Simulation summary

## tetragonal ordered W₀.₅Mo₀.₅Si (P4mm), (1 1 0) slab, 8.9 Å thin film
optB86b-vdW results
remark: doubtful: it includes the strain energy of another functional's geometry
surface energy: 2.50 J/m2

## tetragonal Cr₃V₅ (P4/mmm), (1 1 0) slab, 4.1 Å thin film
HSE results
remark: doubtful
density of states within about 0.2 eV of the Fermi level: 0.946 states/eV per atom

## monoclinic ordered GeS₀.₅Se₁.₅ (Cm), arsenic substitutional on selenium (site 3 of 3), 16.7% As doping
DD-RSH-CAM results
theoretical widest gap near the Fermi level: 1.791 eV
theoretical gap between filled and empty levels: 1.791 eV
net spin moment of the cell: 1 μB
largest spin moment on one atom: 0.452 μB

## NaCrSe2 (P-3m1), Co substituting for Cr, 1 in 9
SevenNet-0 (machine-learned potential) results
substitution energy: 1.38 eV

## CdI2-type cobalt dibromide, 2D slab, 2-layer stack
LDA+U results
ionization energy: 6.73 eV

## NbAu (Cmme), (100) surface, 3.6 Å film
HSE results
theoretical band gap: 0.00 eV

## Mo4C3Si (Pmm2), B substituting for C (site 2 of 3), 8.33% B
GGA-PBEsol results
density of states within about 0.4 eV of the Fermi level: 0.403 states/eV per atom

## titanium(IV) oxide-II
PBEsol+DMFT results
largest lasting moment of a d shell in the paramagnet: 0.025 μB
largest instantaneous moment of a d shell: 1.156 μB

## monoclinic ordered PbS₀.₅Se₀.₅ (Cm), neutral lead monovacancy (site 2 of 6), 36-atom supercell
r²SCAN results
mean outward shift of the defect site's first shell of neighbours: 0.129 Å
largest shift of a host atom: 0.184 Å

## monoclinic GaNi₂Sc₂Si (C2/m)
MS-B86bl results
density of states within about 0.4 eV of the Fermi level: 0.668 states/eV per atom

## rhombohedral Ta₅W₃ (R32)
revTPSS results
remark: doubtful: it includes the strain energy of another functional's geometry
energy of mixing from W and Ta in the Pm-3n structure: 25.24 meV/atom

## RuIrCuAl (P4mm)
r²SCAN results
density of states within about 0.2 eV of the Fermi level: 0.799 states/eV per atom
mean Fermi velocity: 2.902 10⁵ m/s

## GeAl2O4 (Ama2), neutral Ge vacancy, 42-atom cell
GGA-PBEsol results
theoretical widest gap near the Fermi level: 3.752 eV
theoretical gap between filled and empty levels: 0.351 eV

## trigonal MgRh₃Y₂ (P-3m1), iridium substitutional on rhodium (next to 4 Mg and 4 Y), 1 of 18 replaced
HSE results
substitution energy: 0.50 eV

## tetragonal Al₂NbNi (I-4m2), (1 0 0) slab, 7.5 Å thin film
PET-OMat-S (machine-learned potential) results
surface energy: 1.72 J/m2

## calcium metagermanate perovskite (Pnma), zinc substitutional on calcium, 1 of 8 replaced
HSE results
theoretical widest gap near the Fermi level: 3.936 eV
theoretical gap between filled and empty levels: 3.936 eV